Computed values

Crystal, Symmetry, Case, Theory, Remark, Result
Ta2RuCoSi2, R-3m, "(11-20) surface plane, 7.8 Å film", DFT-LDA, doubtful: it includes the strain energy of another functional's geometry, surface energy per unit area 2.19 J/m²
HfPd4In3, I4/mmm, -, GGA-PBEsol, -, enthalpy of formation -0.63 eV/atom
Hf3PdNi2Al3, P-62m, "(10-10) surface plane, 6.0 Å film", r²SCAN, -, calculated energy gap 0.00 eV
CsH2I, Pmmn, -, r²SCAN, -, enthalpy of formation -0.93 eV/atom
filled skutterudite CeFe4As12, -, "neutral interstitial nitrogen, 34-atom cell", GGA-PBEsol, -, maximum displacement of a host atom from its unrelaxed position 0.307 Å
MoWOsTe4, P-1, -, mBEEF, doubtful: it includes the strain energy of another functional's geometry, enthalpy of mixing ΔH_mix from the P-1 end members Mo2OsTe4 and W2OsTe4 -3.879 meV atom⁻¹
Cr2Ni9Sn, P4/mmm, -, r²SCAN, -, cell length a 3.587 Å; lattice constant c 10.73 Å
La3Co2Sn7, P2/m, "Ni substituting for Co, 1 in 4", HSE, -, substitution energy E_sub -1.19 eV